Computed values

When LaOsAl4 (Pmma) is calculated with r2SCAN, the maximum distance from Os to its first-shell neighbors is 2.660 Å.